First-principles data

With r2SCAN, we obtain for Ge a computed band gap of 0.3 eV.
With PBE, we obtain for a (010)-oriented surface of MoTaW in Fmm2 (4.6 Å film) a work function Φ of 4.6 eV.
With PBEsol, we obtain for a (110)-oriented film of O₂Ti (about 10 Å thick) a computed E_g^dir of 1.440 eV.
With PBEsol, we obtain for a (001)-oriented surface of CaC2-type C₂La (13.1 Å film) a work function Φ of 4.1 eV.
With vdW-DF-cx, we obtain for a neutral missing Te atom (v_Te) in ordered GeS₀.₅Te₀.₅ in Pm (32-atom cell, from the pure elements) (remark: doubtful: it includes the strain energy of another functional's geometry) a defect formation enthalpy ΔH_f of 1.5 eV.
With HSE06, we obtain for a C-for-N substitution (C_N) (next to 2 In and 4 Sc) in ordered Sc₀.₅In₀.₅N in P4/mmm (1 in 16) (remark: doubtful) a net magnetic moment of the simulation cell (spin only) of 0.498 Bohr magnetons and a maximum local spin moment of 0.171 Bohr magnetons.
Calculations on As₂NiTe₂Zn in Pmn2₁ with PBEsol yield a lattice parameter along the a axis of 4.357 Å, a unit-cell edge length b of 12.42 Å, a unit-cell edge length c of 5.420 Å, a density of 5.992 g/cc, a mean distance to the closest neighbouring atom of 2.391 Å and a shortest interatomic distance of 2.201 Å.
Calculations on L12 CuNi₃ with CHGNet 0.3.0 (machine-learned potential) yield an average volume per atom of 11 Å³ per atom.
With r2SCAN, we obtain for a neutral missing Ti atom (v_Ti) in C₂TaTi in R3̄m (32-atom cell, from the pure elements) (remark: doubtful: it includes the strain energy of another functional's geometry) a defect formation enthalpy ΔH_f of 7.3 eV.
Calculations on an O-for-N substitution (O_N) (site 4 of 4) in HfN₃Ti₂ in P2/m (1 in 12) with r2SCAN+rVV10 yield a N(E) within ~0.4 eV of E_F of 0.397 states/eV per atom.
Calculations on a neutral missing Ga atom (v_Ga) (site 1 of 3) in ordered In₀.₅Ga₁.₅O₃ in R3 (40-atom cell, from the pure elements) with PBE yield a defect formation enthalpy ΔH_f of 8.4 eV.
With PET-OMat-S (machine-learned potential), we obtain for ordered Hf₀.₅Zr₀.₅N in P4/mmm a Hill-averaged shear modulus G_H of 131.7 GPa, a VRH Young's modulus of 335.4 GPa, a mixing energy relative to ZrN and HfN in the Fm3̄m structure of 1.505 meV atom⁻¹, a VRH Poisson's ratio of 0.274, a longitudinal wave speed c_L in a polycrystal of 6.374 km/s and a speed of sound (shear waves, polycrystal) of 3.559 km/s.
With PET-MAD-S 1.6 (machine-learned potential), we obtain for a Cd-for-In substitution (Cd_In) in InN₃Sc₂ in P3̄m1 (1 in 8) an energy of substitution of 1.3 eV.
Measurements on Nb (Im-3m) find a mean surface energy of 2.1 J/m² (high temperature, printed temperature unit doubtful). With PET-MAD-S 1.6 (machine-learned potential), we obtain for a (111)-oriented surface of Nb (17.9 Å film) a specific surface energy of 2.6 J/m².
Calculations on a (010)-oriented surface of O₄TaW in Cmmm (10.6 Å film) with PBE yield a work function Φ of 4.5 eV.
With PBE+D3(BJ), we obtain for a nanosheet of HfS₄V in P2/m (2 layers) a magnetic moment of 0.2 μB per atom.